Calculations on an In monovacancy paired with N incorporated on the O sublattice in bixbyite indium oxide (charge +4, C1 symmetry, local vibrational mode: the 2nd highest of 6 found about its light atoms) with r2SCAN (remark: its lab check passed, but had no case like this; further local modes may be missing) yield a harmonic frequency ω of 1311 1/cm and a localised-mode wavenumber in the harmonic approximation for ¹⁵N rather than ¹⁴N on the defect's N site of 1284 1/cm.
With B2GP-PLYP-D3(BJ)//ωB97X-D3(BJ), we obtain for the gas-phase dissociative ionization e⁻ + FeH(CO)2 → Fe(CO)2⁺ + H + 2 e⁻ (remark: not checked against measurements; a ground state's spin is unsure; spin-contaminated) a thermochemical reaction threshold ΔE(0 K) of 8.43 eV.
With LAK on r²SCAN geometries, we obtain for an O atom (bonded to 2 Ga and 2 Zn; 2.70 Å from the defect) at an O vacancy holding two H (charge +2; as one H on metal and a hydroxyl; the missing O was bonded to 2 Ga and 1 Zn; nearest metals Ga at 1.8 Å, Zn at 1.9 Å, Ga at 2.0 Å, Ga at 3.2 Å and Ga at 3.4 Å) in amorphous phase of In-Ga-Zn-O with 1:1:4 cation stoichiometry (remark: such values missed their lab check; a learned potential made the glass) a ¹⁷O C_Q of 3.90 MHz.
Calculations on electron-impact ion-pair formation from gas-phase CH3CHF giving rearranged CH3CH⁺ and F⁻ (parent molecule: 1-fluoroethyl radical) with B2GP-PLYP-D3(BJ)//ωB97X-D3(BJ) (remark: not checked against measurements) yield a thermochemical reaction threshold ΔE(0 K) of 9.07 eV.